Ga2AlSbTe6 (space group P-1)
functional: r²SCAN+rVV10
cell volume per atom: 32.8 Å³/atom

RuO3 (space group No. 221)
functional: r²SCAN+rVV10
net spin moment: 0.00 Bohr magnetons per atom

Fe7Co10SnGe2 (space group No. 139), double counting: fixed, bands: r2scan, kelvin: 600
functional: r²SCAN+DMFT at 600 K with a fixed double counting
relative DMFT spectral weight of the magnetic ions at the poorer gap edge (taken as 0 for no gap or a gap set by a wide band): 0.00 %
mean long-time local moment on iron in dynamical mean-field theory: 2.52 μ_B

Ti4O3N2 (space group No. 12)
functional: r2SCAN meta-GGA
cell volume per atom: 9.9 Å³/atom